Computed values

* MgTiPd [P4/nmm], Ta substituting for Ti, 1 in 8: r²SCAN+D3(BJ) substitution energy 0.3 eV
* TiMoS3Te [P3m1], bismuth substituting for molybdenum (Bi_Mo) (next to 6 S), 1 out of 6: HSE06+D3(BJ) (remark: doubtful: it includes the strain energy of another functional's geometry) substitution energy 4.2 eV
* ordered Cs0.5Rb1.5CuP [Pm], potassium substituting for cesium (K_Cs), 1 out of 4: PBEsol substitution energy 0.0 eV
* Ti5Sn2 [C2/m], vanadium substituting for titanium (site 1 of 3), 1 out of 20: r²SCAN+D3(BJ) substitution energy -0.2 eV
* Ni9Ge2As [P4/mmm], indium substituting for germanium (In_Ge), 1 out of 8: r2SCAN substitution energy 0.8 eV
* tetragonal yttrium orthoniobate [I41/a], tellurium substituting for niobium (Te_Nb), 1 out of 10: MS0 (remark: doubtful: it includes the strain energy of another functional's geometry) substitution energy 7.5 eV
* In3Ga3S2Te4 [Cm], phosphorus substituting for sulfur (P_S) (site 1 of 2), 1 out of 6: r²SCAN+D4 (remark: doubtful: it includes the strain energy of another functional's geometry) substitution energy 1.9 eV
* AgCuAl2Te4 [I-4], sulfur substituting for tellurium (S_Te), 1 out of 16: r²SCAN+D4 substitution energy -0.8 eV
* ordered Sc0.75In0.25N [Pmmn], titanium substituting for scandium (Ti_Sc) (site 2 of 3), 1 out of 12: PBEsol substitution energy 0.7 eV
* C15 NbCr2, germanium substituting for chromium (Ge_Cr), 1 out of 16: MS1 substitution energy -1.6 eV
* CaAl2Si2 [P63/mmc], lead substituting for silicon (Pb_Si), 1 out of 12: HSE06 substitution energy 0.8 eV
* ScCu4In [F-43m], Zn substituting for Cu, 1 in 16: MACE-MPA-0 (machine-learned potential) substitution energy 0.0 eV
* CaCu3S3 [R-3], scandium substituting for calcium (Sc_Ca), 1 out of 8: HSE06 substitution energy -1.0 eV
* CuInSiO4 [Imma], aluminum substituting for silicon (Al_Si), 1 out of 6: r²SCAN+D3(BJ) (remark: doubtful: it includes the strain energy of another functional's geometry) substitution energy -0.2 eV
* Ni3Ti-type TiPd3, vanadium substituting for titanium (site 2 of 2), 1 out of 12: PBEsol substitution energy 1.9 eV
* Co3Si [P63/mmc], chromium substituting for cobalt (Cr_Co), 1 out of 18: mBEEF (remark: doubtful: it includes the strain energy of another functional's geometry) substitution energy -0.2 eV
* TaNi4Cu [F-43m], Fe substituting for Ni, 1 in 16: PBEsol substitution energy 0.5 eV
* Pb3Cd5S6Te2 [Cm], As substituting for S (site 2 of 6), 1 in 12: r2SCAN substitution energy 2.1 eV
* Ta3W3C2N4 [P3m1], P substituting for N (site 3 of 4), 1 in 16: PBEsol substitution energy 2.7 eV
* Hf8C4N3 [C2/m], niobium substituting for hafnium (Nb_Hf) (next to 4 C and 1 N), 1 out of 16: SevenNet-l3i5 (machine-learned potential) substitution energy 0.7 eV
* Zr3Ir2NiZnAl2 [Cm], titanium substituting for zirconium (Ti_Zr) (site 1 of 2), 1 out of 9: MS-B86bl (remark: doubtful: it includes the strain energy of another functional's geometry) substitution energy 0.4 eV
* Fe2Ge3 [P-4c2], Bi substituting for Ge (5-fold site), 1 in 24: rVV10 (remark: doubtful: it includes the strain energy of another functional's geometry) substitution energy 0.7 eV
* Ti5Sn3 [P63/mcm], lutetium substituting for tin (Lu_Sn), 1 out of 12: HSE06 substitution energy 3.0 eV
* Sc5Hf3N8 [R-3m], boron substituting for nitrogen (B_N) (next to 3 Hf and 3 Sc), 1 out of 16: r2SCAN substitution energy 3.5 eV
* Ti10Ge7 [P-31m], manganese substituting for titanium (Mn_Ti) (site 2 of 3), 1 out of 20: r2SCAN substitution energy 0.9 eV
* MoReS3Te [Pm], Bi substituting for Mo (3-fold site), 1 in 4: rVV10 substitution energy 3.6 eV
* CsPbAs [Cm], Ba substituting for Cs, 1 in 12: PBEsol substitution energy -0.4 eV
* La8PtGe5 [I-4], indium substituting for germanium (In_Ge) (site 2 of 2), 1 out of 10: PBEsol substitution energy 1.3 eV
* WN2 (tungsten dinitride) [Fd-3m], sulfur substituting for nitrogen (S_N), 1 out of 16: r²SCAN+D3(BJ) substitution energy 0.1 eV
* WP2 (tungsten diphosphide) [C2/m], tin substituting for tungsten (Sn_W), 1 out of 12: PET-MAD-S 1.6 (machine-learned potential) substitution energy 3.3 eV
* Ba6PtNi [P-31c], Pd substituting for Pt, 1 in 4: SCAN+rVV10 (remark: doubtful: it includes the strain energy of another functional's geometry) substitution energy 0.9 eV
* SnS2 (stannic sulfide) [R-3m], germanium substituting for tin (Ge_Sn) (site 1 of 2), 1 out of 12: r²SCAN+rVV10 substitution energy 1.0 eV